Computed values

Calculations on CdSiN2 (space group I-42d) (-2.25% biaxial strain in the (001) plane) with PBEsol yield a volume of 11.6 Å³/atom. Calculations on TaVPt₂ (space group P4/mmm) with PET-OMAD-S (machine-learned potential) yield a volume of 14.8 Å³/atom.